{"compound": "Co₄F₃S₅", "space_group": "Imm2", "method": "GGA-PBEsol", "remark": "doubtful: it includes the strain energy of another functional's geometry", "enthalpy of formation [eV atom⁻¹]": -0.70}
{"compound": "RuCoAl2", "space_group": "P21", "system": "+1.5% biaxial strain in the (100) plane", "method": "LDA", "average DOS within approximately ±0.2 eV of the Fermi level [states/eV per atom]": 0.811, "strain energy [meV per atom]": 5.601, "mean biaxial stress (tension positive) [GPa]": 4.667}